Calculated properties

compound; case; method; oxygen–hydrogen bond length for the most positive hydrogen [Å]; zero point energy EZP [kJ/mol]; coordination number of Bi
aqueous-phase [Bi(SO4)(OH)(H2O)5]; "distorted pentagonal bipyramidal, singlet, ligand bound by 1 sulfuryl O; ligand, in any protonation state: sulfate"; B3LYP-D4/C-PCM with no outer waters; 0.972; 392.9; 7